Computed values

trigonal NbSiC2 (space group P3m1), C-site N (next to 3 Nb and 1 Si), 6.25% N doping | GGA-PBEsol | electronic DOS in a window of about ±0.4 eV centered on the Fermi energy 0.352 states/eV per atom
monoclinic HfSi2 (hafnium disilicide) (space group C2/c), Si-site Ge (next to 4 Hf and 4 Si), 1/20 substitution | GGA-PBEsol | electronic DOS in a window of about ±0.4 eV centered on the Fermi energy 0.252 states/eV per atom
Fe (space group Fm-3m) | PW91 (remark: doubtful) | electronic DOS in a window of about ±0.4 eV centered on the Fermi energy 1.708 states/eV per atom | G_VRH 136.0 GPa | modulus of elasticity (Hill average) 355.4 GPa | elastic tensor component C11 416.1 GPa | elastic tensor component C12 250.5 GPa | elastic tensor component C44 189.7 GPa; vs lab value: Fe (Im-3m): Young's modulus 210 GPa (welded); Fe (bcc, Im-3m): shear modulus 81.6 GPa
trigonal NiTeSe (space group P3m1) | r²SCAN | electronic DOS in a window of about ±0.4 eV centered on the Fermi energy 0.439 states/eV per atom
monoclinic Pt3S2Se4 (space group C2/m), neutral Pt on the S site, simulation box of 27 atoms | LDA | electronic DOS in a window of about ±0.4 eV centered on the Fermi energy 0.222 states/eV per atom
hexagonal AlInTi4C2 (space group P-6m2), neutral In vacancy, simulation box of 32 atoms | PBE+rVV10L | electronic DOS in a window of about ±0.4 eV centered on the Fermi energy 0.484 states/eV per atom
cubic Bi13O20 (space group I23), neutral Bi vacancy (4-fold site), simulation box of 33 atoms | GGA-PBE (remark: doubtful: the average over energy may be far from the value at the Fermi level itself, and can even change the other way) | electronic DOS in a window of about ±0.4 eV centered on the Fermi energy 0.469 states/eV per atom
rhombohedral TiZrN2 (space group R-3m) | GGA-PBEsol | electronic DOS in a window of about ±0.4 eV centered on the Fermi energy 0.367 states/eV per atom
hexagonal NbTa2HfN4 (space group P-6m2) | GGA-PBE | electronic DOS in a window of about ±0.4 eV centered on the Fermi energy 0.231 states/eV per atom
orthorhombic Sn8CuAu (space group C222), Sn-site Sb (site 2 of 2), 12.5% Sb doping | revPBE | electronic DOS in a window of about ±0.4 eV centered on the Fermi energy 0.419 states/eV per atom
monoclinic Cd3Ni3S4 (space group Pm), S-site P (next to 1 Ni), 12.5% P doping | GGA-PBE (remark: doubtful) | electronic DOS in a window of about ±0.4 eV centered on the Fermi energy 0.459 states/eV per atom
hexagonal SbVSe4 (space group P-6m2), vanadium-site W, 1/4 substitution | PBE+D3(BJ) | electronic DOS in a window of about ±0.4 eV centered on the Fermi energy 0.525 states/eV per atom | near-E_F spin polarization -13.80 % | total spin magnetic moment of the cell 2.241 μB | largest local magnetic moment (spin contribution) 0.709 μB